Simulation summary

crystal; space group; system; method; result
Bi3SbTe6; -; neutral Te monovacancy (VTe) (site 1 of 6) in a sheet, 20-atom cell; HSE03; ionization energy 5.0 eV
ordered Ba0.75Ca0.25FCl; I4mm; -; PBE; mean atomic volume 23 Å³ per atom
WGeSi; C2/m; neutral W monovacancy (VW), 36-atom cell, from the pure elements; PET-OMAD-S (machine-learned potential); ΔE_f 2.6 eV
VSiC2; P3m1; -; PET-OMat-S (machine-learned potential); mean atomic volume 11 Å³ per atom